Computed values

At the r2SCAN level, InSbS2 (Pc) shows a formation energy per atom of -0.3 eV atom⁻¹. At the anisotropic Eliashberg theory in PBEsol level, tetragonal AgCs2GeBr4Cl2 (I4/mmm) shows a critical temperature within the anisotropic Migdal–Eliashberg formalism of 2.5 K.